Q: What does PBE give for the (001) face of RuRhO₄ (P2₁/c) (10.3 Å film)?
A: The density of states within about 0.2 eV of the Fermi level is 0.497 states/eV per atom.

Task: estimate the r²SCAN+D3(BJ) result for Ge₅SiAsP₅ (Cm).
Answer: volume 21.4 Å³/atom

Task: estimate the r²SCAN+rVV10 result for the V_La× defect (site 1 of 7) in La₇RuPdTe₂ (Cm) (33-atom cell, from the pure elements) (remark: doubtful: it includes the strain energy of another functional's geometry).
Answer: formation energy 1.55 eV

Q: What does MACE-MPA-0+D3(BJ) (machine-learned potential) give for a neutral In vacancy in InGaO3 (R3c) (40-atom cell, from the pure elements)?
A: The formation energy is 7.80 eV.

Task: estimate the r2SCAN result for the As_Ge defect (next to 1 Ge, 1 Si and 2 Sn) in Si₆Ge₃CSn₂ (P1) (1 in 12) (remark: doubtful: it includes the strain energy of another functional's geometry).
Answer: substitution energy -0.16 eV

Q: What does PBEsol give for the (100) face of In₂AlP₂Sb (Imm2) (8.4 Å film)?
A: The mean distance to the nearest neighbour is 2.493 Å, the distance between the film's outermost nuclei is 6.931 Å and the shortest distance between two atoms is 2.341 Å.

Q: What does PET-OMAD-S+D3(BJ) (machine-learned potential) give for InSb₃Te₆ (Pm) (remark: without LO-TO splitting)?
A: The highest zone-center phonon frequency is 164 cm-1.

Q: What does LDA give for ordered WS₁.₇₅Se₀.₂₅ (Pm)?
A: The computed widest gap near the Fermi level is 0.784 eV and the computed gap between filled and empty levels is 0.784 eV.

Task: estimate the PET-MAD-S 1.6 (machine-learned potential) result for Ga4PN3 (P-43m).
Answer: formation energy -0.43 eV/atom

Q: What does rev-vdW-DF2 give for the Ni_Al× defect in NiAl (R-3m) (under +1.6% of biaxial strain in the (0001) plane ({111} on the underlying cubic axes), 32-atom cell)?
A: The density of states within about 0.4 eV of the Fermi level is 0.565 states/eV per atom.

Q: What does MS2 give for a (110)-oriented slab of CdSe (about 13 Å thick)?
A: The ionization energy is 5.90 eV.

In experiments on Co (β (HCP), P63/mmc), the mean surface energy is 2.1 J/m².
Q: What does SevenNet-0 (machine-learned potential) give for the (10-10) face of hcp Co (8.5 Å film)?
A: The surface energy is 2.05 J/m2.

Q: What does PET-MAD-S 1.6 (machine-learned potential) give for the (10-11) face of AgAl (R-3m) (5.1 Å film)?
A: The surface energy is 0.94 J/m2.

Task: estimate the EAM (force field) result for Fe₂CoNi (Pmmm) (remark: without LO-TO splitting).
Answer: highest zone-center phonon frequency 297 cm-1

Q: What does r2SCAN give for the V_In× defect in InNbO₄ (P2/c) (24-atom cell)?
A: The mean outward shift of the defect site's first shell of neighbours is 0.107 Å and the largest shift of a host atom is 0.307 Å.

Q: What does HSE06@PBE give for the (11-20) face of wurtzite SiC (4.6 Å film, hydrogen-capped)?
A: The electron affinity is 1.41 eV.